First-principles data

Q: What does r2SCAN+rVV10 give for NaCeCuTe3 (space group Cmcm)?
A: The hole effective mass along [100] is 0.59 m₀, the hole effective mass along [001] is 3.0 m₀ and the effective mass of holes in the b direction is 12 m₀.

Task: estimate the r2SCAN+rVV10 result for C14H15N3O4S (space group P-1).
Answer: hole effective mass along a direction 19° from [10−1] 18 m₀ and hole effective mass along a direction 5° from [101] 27 m₀